Calculated properties

| Compound | Space group | System | Method | Remark | Result |
|---|---|---|---|---|---|
| thermal ALD recipe for CoSi$_{2}$ that doses cobalt 2,4-pentanedionate (Co(acac)2) and then SiH$_{3}$Cl onto the Si-terminated CoSi$_{2}$(111) substrate | - | doses: 10 Pa for 2 s then 100 Pa for 10 s, with 5 s purges, acac: acetylacetonate | a mean-field microkinetic model on rev-vdW-DF2 (worse than guessing on published processes) | this model missed its lab check; growth from the precursor alone may be false; the model has no sink for the precursor's carbon, so any that stays limits growth; saturation is unsure, as dense layers rebuild the surface; no growth of CoSi2, with solid SiO2 favoured; that may be false, as this functional puts deposition too far uphill; not yet steady | net growth per cycle (GPC) of Co at 100 °C 0.00 atoms/nm²; net growth per cycle (GPC) of Si at 100 °C 0.00 atoms/nm² |
| HfHNCl(ads) → HfNCl(ads) + H(ads) on HfN(100) with mixed Hf/N termination | - | - | r²SCAN+rVV10//rev-vdW-DF2 | the same calculation in rev-vdW-DF2 missed its lab check; the program warned about an electronic state | energy barrier for the surface reaction from the adsorbed initial state 1.08 eV |
| cubic palladium (Pd) | Fm$\bar{3}$m | bound vacancy–carbon pair, vacancy creation plus C insertion beside 5 Pd, CH$_{4}$ dissociating to supply C and give off H$_{2}$ | PBEsol on rescaled r²SCAN geometries | not checked against measurements; run without spin, though r2SCAN would give the crystal moments; a site further from the vacancy may bind it more | solution energy without ZPE correction 3.07 eV; solution energy including r2SCAN zero-point energy 2.52 eV |
| amorphous SiO$_{2}$ with 4.1×10¹⁴ OH/cm² | - | reaction O-H* + GeCl4 → O-GeCl3* + HCl, 1.45 nm² supercell, gas pressure 10 Pa | transition-state theory on rev-vdW-DF2//r²SCAN+rVV10 | this method missed its lab check on sticking probabilities; a higher saddle may lie on the way; one patch of a glass that a learned potential made; the adsorbed and transition states count from slightly different forms of the surface; the slab has a lower form | log10 of the net turnover frequency in s⁻¹ at 150 °C, neglecting competing reactions -5.8; log10 of the net turnover frequency in s⁻¹ at 250 °C, neglecting competing reactions -4.8; log10 of the net turnover frequency in s⁻¹ at 350 °C, neglecting competing reactions -4.1; log10 of the net turnover frequency in s⁻¹ at 450 °C, neglecting competing reactions -3.6 |
| W at the Σ3 (111)[1-10] symmetric tilt grain boundary (coherent twin) in fcc Cu | - | substituting for Cu, 1.51 solute atoms per nm² | LAK + Landauer transport | the same calculation in r2SCAN missed its lab check on pure metals' clean boundaries; the solute hardly binds there; the solute's site lies off the boundary plane; may not be converged | added area-specific resistance vs. the undoped boundary 0.487 fΩ m²; area-specific resistance 0.512 fΩ m²; average probability of electron reflection 36.4 %; specific Landauer conductance (per unit area) 0.7095 ×10¹⁵ S/m² |
| tetragonal hafnium dioxide | - | Fe interstitial | DD-RSH-CAM | a lower state may be missing; this method missed its lab check on levels | PL FWHM (300 K, electron capture, initial charge +3) 0.81 eV |
| surface step Rh(CH$_{2}$CHCH$_{2}$)* + O* → Rh* + CH$_{2}$CHCH$_{2}$O* on a Rh(111) surface | - | - | rev-vdW-DF2 | the saddle is only one stage's, and another may be higher; DFT didn't follow the whole path | rhodium-carbon distance in the activated complex (bond being broken) 2.17 Å; r(C···O) of the newly forming bond in the transition structure 1.97 Å; ν‡ (magnitude of the imaginary frequency, fixed slab) 393 cm⁻¹; q$_{ads}$(TS), net Bader charge -0.59 e; E$_{ZPE}$(TS) − E$_{ZPE}$(IS) -0.07 eV |
| elementary step CH$_{3}$C(O)NC* + * → CH$_{3}$CO* + CN* on Ir(111) | - | - | optB88-vdW//rev-vdW-DF2 | the same calculation in rev-vdW-DF2 missed its lab check | energy barrier for the surface reaction from the adsorbed initial state 1.10 eV |
| gaseous SnF2I | - | name: difluoroiodotin | binary-encounter-Bethe (BEB) theory on Hartree-Fock orbitals with an ωB97M-V threshold | not checked against measurements | Maxwellian electron-impact ionization rate coefficient at T$_{e}$ = 2 eV 2.5e-16 m³/s; Maxwellian electron-impact ionization rate coefficient at T$_{e}$ = 3 eV 2.1e-15 m³/s; Maxwellian electron-impact ionization rate coefficient at T$_{e}$ = 5 eV 1.4e-14 m³/s; Maxwellian electron-impact ionization rate coefficient at T$_{e}$ = 10 eV 6.8e-14 m³/s |
| single Ti atom adsorbed on the Se side of free-standing 2H Janus WSSe monolayer | - | - | r²SCAN+rVV10 | the same atoms are lower as another defect; such values missed their lab check | (+/0) level relative to the valence band maximum 0.96 eV; (+/0) level's depth below the conduction band minimum 0.89 eV; CTL (+1/0) w.r.t. vacuum -4.70 eV; (0/−) level relative to the valence band maximum 2.08 eV; (0/−) level's depth below the conduction band minimum -0.23 eV; CTL (0/-1) w.r.t. vacuum -3.58 eV |
| the aqueous equilibrium [Co(H2O)6]³⁺ + C2H2N3⁻ ⇌ [Co(C2H3N3)(OH)(H2O)4]²⁺ + H2O | - | ligand, in any protonation state: 1,2,4-triazole | PBE0-D3(BJ)/SMD//B3LYP-D4 with 12 explicit outer waters | the same calculation in ωB97M-V/SMD missed its lab check; the method's mean absolute error on like measurements is 2.2 log units | base-10 logarithm of the binding constant K at 25 °C 13.7 |
| the reaction Mo(OH)* → MoO* + H* on Mo/N-terminated β-Mo2N(001) | - | - | rev-vdW-DF2 | this method puts whole depositions too far uphill | reaction energy E$_{rxn}$, non-interacting separate adsorbates -0.45 eV |
| hexagonal vanadium disilicide (VSi$_{2}$) | P6$_{2}$22 | freestanding [0001]-oriented nanowire, 0.48 nm in diameter,, 9 atoms per unit cell, composition V$_{3}$Si$_{6}$ | DFT (r2SCAN) | partly reconstructed from the ideal cut; magnetic here, unlike the bulk, perhaps spuriously | mean relative bond-length change Δd/d$_{0}$ on relaxing the ideal bulk-truncated structure 1.5 %; maximum internuclear distance across the wire 3.4 Å |
| gas-phase reaction SiH3OH → SiHOH + H2 | - | - | transition-state theory on CCSD(T)//PBE0-D3(BJ) with Lindemann falloff | the same calculation in ωB97M-V missed its lab check on main-group rates | log10 k(T, p) in s⁻¹ for T = 300 °C, p = 100 Pa, bath gas N$_{2}$ -11.5 |
| Si$_{4}$O$_{5}$N$_{2}$ with an amorphous structure | - | one CO molecule, lowest-energy interstitial site of one cell, centre 3.04 Å from the nearest pristine host atom, shortest contact with the host C···O 2.93 Å | r²SCAN+rVV10 | not checked against measurements; a learned potential made the glass; for the intact gas, which may also react with the glass; a lower site may be missing | incorporation energy E$_{inc}$ (free-gas reference, negative means bound) -0.30 eV; ΔZPE of dissolution 0.03 eV |
| cubic silicon (Si) | Fd$\bar{3}$m | cleavage fracture on (100) planes, bulk interplanar distance at the cut d = 1.36 Å | DFT (r2SCAN) | - | decohesion energy without relaxation at a separation of 0.15 Å beyond the equilibrium interplanar spacing 0.105 J/m²; decohesion energy without relaxation at a separation of 0.3 Å beyond the equilibrium interplanar spacing 0.392 J/m²; decohesion energy without relaxation at a separation of 0.45 Å beyond the equilibrium interplanar spacing 0.817 J/m²; decohesion energy without relaxation at a separation of 0.6 Å beyond the equilibrium interplanar spacing 1.321 J/m²; decohesion energy without relaxation at a separation of 0.8 Å beyond the equilibrium interplanar spacing 1.992 J/m²; decohesion energy without relaxation at a separation of 1.05 Å beyond the equilibrium interplanar spacing 2.688 J/m² |